DFT results

At the Boltzmann equation in r²SCAN level, Ca2HoTaO6 in P2_1/c, monoclinic shows a share of the lattice thermal conductivity that is tunnelling between modes at 300 K by the Boltzmann equation in r2SCAN of 17.64 %, a ratio of the best direction's lattice thermal conductivity to the worst's at 300 K by the Boltzmann equation in r2SCAN of 1.14, a lattice thermal conductivity in its worst direction at 300 K by the Boltzmann equation in r2SCAN of 2.99 W/(m K), a mean width of the phonons, as a share of their frequency, at 300 K by the Boltzmann equation in r2SCAN of 3.16 % and a mean lattice thermal conductivity in r2SCAN at 300 K of 3.13 W/(m K).
At the Boltzmann equation in r²SCAN level, Si2ON2 in Cmc21 shows a share of the lattice thermal conductivity that is tunnelling between modes at 300 K by the Boltzmann equation in r2SCAN of 0.23 %, a ratio of the best direction's lattice thermal conductivity to the worst's at 300 K by the Boltzmann equation in r2SCAN of 1.30, a lattice thermal conductivity in its worst direction at 300 K by the Boltzmann equation in r2SCAN of 76.42 W/(m K), a mean width of the phonons, as a share of their frequency, at 300 K by the Boltzmann equation in r2SCAN of 0.35 %, a mean lattice thermal conductivity at 300 K by the Boltzmann equation in r2SCAN of 90.91 W/(m K) and a mean lattice thermal conductivity in r2SCAN at 300 K in grains of 20 nm of 15.37 W/(m K).